Computed values

Within HSE06, orthorhombic PtCsAs$_3$ (Cmcm) is found to have a calculated electronic band gap of 0.00 eV.
tetragonal Rh$_2$KP$_2$ (I4/mmm) was studied in HSEsol, where its formation enthalpy equals -0.89 eV/atom.
Within HSE06, tetragonal K$_3$RbSe$_2$ (P4$_2$/mcm) is found to have a magnetic moment of 0.00 μB per atom.
Mg2NiSn (P63/mmc) was studied in PBE, where its volume equals 20.0 Å³/atom.